Calculated properties

## a-InGaZnO₄ at a surface coverage of 6.9 OH/nm², reaction O-InMe(dmp)* + H2O → O-In(OH)(dmp)* + CH4 (co-reactant's ligand exchange; following O-H* + InMe2(dmp) → O-InMe(dmp)* + CH4; the grafted In is bonded to two O of the surface; dmp = 3-dimethylaminopropyl), in-plane supercell area of 1.16 nm²
r2SCAN+rVV10 results
remark: one patch of a glass that a learned potential made
E_HOMO (slab, vs. vacuum, after reaction, any gas product removed): -5.58 eV
lowest unoccupied energy level of the product slab with respect to vacuum, without any gaseous by-product: -3.80 eV
post-step minus pre-step surface dipole moment per cell (outward positive, any released gas excluded): -0.22 e Å

## Hdmap adsorbed on Al-terminated θ-CuAl2(001), Hdmap: 1-dimethylamino-2-propanol
rev-vdW-DF2 results
remark: this method missed its lab check
E_ad (negative = bound): -1.26 eV
E_f (vs. CH₄(g), H₂O(g), NH₃(g), H₂(g)): 3.25 eV

## hydrogen-passivated Si(100)-2×1 surface with a single H on every dimer atom, C atom (in C4H9O; bonded to 2 H, O and C) of reacted butanal (turned into C4H9O (with H from the slab, on Si)), adsorbed at a surface density of 0.85 × 10¹⁴ per cm²
HSE06 ΔSCF on r2SCAN+rVV10 geometries results
remark: not checked against measurements; other products may be lower
core-level C 1s binding-energy shift (relative to C bonded to H, O and C in gaseous butanal): -3.05 eV

## WOF₄(a) + BH₂(a) → WOF₃(a) + BH₂F(a) on a W(110) surface
optB88-vdW//rev-vdW-DF2 results
remark: the same calculation in rev-vdW-DF2 missed its lab check
activation energy relative to the separately adsorbed reactants: 0.76 eV

## *Rh(CH₂CHCH₂)₃ + *O → *Rh(CH₂CHCH₂)₂ + *CH₂CHCH₂O on Rh(111)
RPBE//rev-vdW-DF2 results
remark: this method puts whole depositions too far uphill
energy of reaction with all species adsorbed separately: -0.92 eV

## pristine TiN(100), reaction [C4H10N]* + Ru(tmm)(CO)3 → [C4H10N]Ru(tmm)(CO)2* + CO (Ru(tmm)(CO)3 = tricarbonyl(trimethylenemethane)ruthenium) at a full inhibitor layer of butylamine (bound by BuNH2 → C4H10N* + ½ H2; 5.6 per nm²), less one molecule per cell,, A = 1.78 nm² per cell
r2SCAN+rVV10 results
remark: a spectator ligand has slipped on or left its metal; an unconfirmed saddle
d(Ru–N) of the reacting pair at the TS: 2.23 Å
d(Ru–C) of the reacting pair at the TS: 2.85 Å

## monoclinic (P21/c) Hf₀.₅Zr₀.₅O₂ with Y on 6.25% and Sc on 6.25% of cation sites and compensating vacancies on 3.12% of O sites, unstressed, disorder represented by a single Hf₁₄Zr₁₄Y₂Sc₂O₆₂ quasirandom cell
PBEsol results
remark: not checked against measurements
average ion-clamped dielectric constant ε_∞: 4.97

## SO₂ on O-precovered Ir(111) (quarter monolayer, fcc hollows, 2×2 periodicity), not dissociated, surface concentration 0.98E14 cm-2
vdW-DF2 results
remark: a bond of the surface opens
shortest S-O bond length between adsorbate and surface: 1.58 Å

## Ta(CH₃)(NH₃)Cl₂* → Ta(NH₃)Cl₂* + CH₃* on the N-terminated ε-TaN(10-11) surface
rev-vdW-DF2 results
remark: this method missed its lab check
E_TS − E_IS, with the adsorbed reactant as initial state: 0.45 eV

## a-Al₂O₃ with a surface OH coverage of 7.2 per nm², reaction O-H* + Mo(NtBu)2(NMe2)2 → O-Mo(NtBu)(NHtBu)(NMe2)2* (Mo(NtBu)2(NMe2)2 = bis(tert-butylimido)bis(dimethylamido)molybdenum), A = 2.22 nm² per cell
ωB97M-V//r2SCAN+rVV10 results
remark: r2SCAN+rVV10 missed its lab check on barriers; a lower path may exist; a proton moves first, over the path's highest saddle; includes a surface proton's move; one patch of a glass that a learned potential made; the slab has a lower form
activation barrier relative to the adsorbed state: 0.06 eV

## adsorbed AlH₂Cl on Al/Rh-terminated RhAl(110)
optB88-vdW//rev-vdW-DF2 results
remark: the same calculation in rev-vdW-DF2 missed its lab check on binding energies
ΔG of adsorption at 200 °C and a pressure of 10 Pa, harmonic adsorbate model: -1.76 eV
ΔG of adsorption at 300 °C and a pressure of 10 Pa, harmonic adsorbate model: -1.53 eV
ΔG of adsorption at 400 °C and a pressure of 10 Pa, harmonic adsorbate model: -1.30 eV

## Ge on In's site in free-standing monolayer InSe
HSE06 results
remark: such sites, shapes and spins missed their lab check
net spin polarization N_↑ − N_↓ in the +1 charge state: 0.0 μ_B
nearest-neighbor distance of the Ge atom (to Se) in the +1 charge state: 2.43 Å
Bader charge on Ge (q = +1): 0.65 e
net spin polarization N_↑ − N_↓ in the 0 charge state: 1 μ_B
nearest-neighbor distance of the Ge atom (to Se) in the 0 charge state: 2.54 Å
Bader charge on Ge (q = 0): 0.58 e

## an interstitial O2 molecule in amorphous In-Zn oxide (In:Zn = 1:3), at a site beside a void where it rests at charge 0 as a triplet O2 molecule, with O bonded to no metal, and O bonded to Zn at 2.27 Å
DD-PBE0 results
remark: a learned potential made the glass; not checked against measurements, and a related check on crystals missed; one site in one model
E_c − ε(-1/0): 1.27 eV

## the gas-phase insertion RhCl(CO)2 + SiF2 → Rh(SiClF2)(CO)2
transition-state theory with Eckart tunneling on PW6B95-D3(BJ)//ωB97X-D3(BJ) results
remark: the same calculation in ωB97M-V missed its lab check on rates; in ωB97M-V at 300 °C it's limited by collisions, so only an upper bound; overstated, as the saddle lies below the reactants; may be far slower at low pressure
log₁₀[k_∞(100 °C)/(cm³ molec⁻¹ s⁻¹)]: -9.5
log₁₀[k_∞(200 °C)/(cm³ molec⁻¹ s⁻¹)]: -9.5
log₁₀[k_∞(300 °C)/(cm³ molec⁻¹ s⁻¹)]: -9.4
log₁₀[k_∞(400 °C)/(cm³ molec⁻¹ s⁻¹)]: -9.4

## NiAl (nickel monoaluminide) (space group Pm-3m), V_Ni–V_Al complex
r2SCAN results
remark: this method missed its lab check on diffusion in compounds; its lowest form is 2 × Ni vacancy plus Ni on Al's site
E_f,eff (300 °C, stoichiometric composition): 1.87 eV

## oxygen vacancy with 2 incorporated hydrogen atoms near the interface of amorphous HfO₂ on amorphous In₃GaZn₂O₈, 0.0 Å from interface 2 on the amorphous HfO₂ side
HISS results
remark: one site in one model; one charge is only metastable; the glass itself may hold the carrier; includes a wider rearrangement of the stack; the same calculation in HSE06 missed its lab check
defect level (+2/0) above E_V of a-In₃GaZn₂O₈: 3.95 eV